1. LaYAlSi in Amm2: DFT (r2SCAN) electric field gradient V_zz at La -2.17 ×10²¹ V/m², quadrupole asymmetry parameter for lanthanum 0.67, La NQCC (absolute value) 10.8 MHz, highest-frequency La NQR line 2.20 MHz, electric field gradient V_zz at Y 1.95 ×10²¹ V/m², quadrupole asymmetry parameter for yttrium 0.79